First-principles data

r2SCAN+rVV10 gives a 2D sheet of CoSeBr in C2/m (3 monolayers) a cleavage energy of 0.3 J m-2. r2SCAN meta-GGA predicts that MgTi4N5 in Immm has an atomic volume of 10 Å³ per atom. HSEsol gives InSbS in C2/m an average electron effective mass of 0.19 m0. r2SCAN meta-GGA predicts that a Cr atom occupying a Nb lattice site (CrNb) in ordered Ta<sub>0.5</sub>Nb<sub>0.5</sub>Mo<sub>3</sub> in P4/mmm (on 1 of 4 sublattice sites) has a density of states N(E) averaged over approximately E<sub>F</sub> ± 0.4 eV of 0.485 states/eV per atom. DFT (PBEsol) predicts that Mg<sub>4</sub>N<sub>2</sub>HF in Imma has a heat of formation of -1.1 eV per atom. HSEsol gives P substituting for N (site 2 of 7) in HfZr5TiN7 in Cm (1 in 21) a density of states N(E) averaged over approximately E<sub>F</sub> ± 0.4 eV of 0.294 states/eV per atom. PET-OMat-S (machine-learned potential) gives Sc substituting for Hf in HfCoSi in Pnma (1 in 8) a substitutional energy of 0.1 eV. r2SCAN meta-GGA gives the (10-10) face of CuScGe in P-62m (11.1-Å-thick slab) a surface energy σ of 1.8 J m-2. HSE06 hybrid DFT gives the (110) surface of MgHf2Zr in P4mm (10.9 Å film) a WF of 3.8 eV. MACE-MPA-0 (machine-learned potential) gives NiPtRhW in I-4m2 a lowest Γ-point phonon frequency excluding acoustic modes (imaginary reported as negative) of 123.3 cm⁻¹. r2SCAN meta-GGA predicts that Ba4MnNi3As4N2 in P1 (remark: doubtful) has a density of states N(E) averaged over approximately E<sub>F</sub> ± 0.4 eV of 0.489 states/eV per atom, a spin polarization ratio near the Fermi energy of 12.85 % and a highest spin moment of any atom of 2.698 Bohr magnetons. r2SCAN meta-GGA gives the (11-20) face of MoW<sub>2</sub>TaP<sub>4</sub> in P-6m2 (8.1-Å-thick slab) a density of states N(E) averaged over approximately E<sub>F</sub> ± 0.2 eV of 0.719 states/eV per atom. HSE06 hybrid DFT gives the (11-20) surface of VWTaC3 in P3m1 (6.1 Å film) a WF of 4.4 eV. LDA+SOC predicts that UN2 in Fm-3m has a heat of formation of -1.7 eV per atom. HSE06 hybrid DFT predicts that a neutral Ga vacancy in Ca2LaGa6 in P-31m (54-atom cell, from the pure elements) (remark: doubtful: it includes the strain energy of another functional's geometry) has a defect formation enthalpy ΔH<sub>f</sub> of 1.9 eV. r2SCAN meta-GGA gives the (10-10) face of Y<sub>3</sub>Sb<sub>2</sub>S in P-3m1 (14.4-Å-thick slab) a WF of 3.4 eV.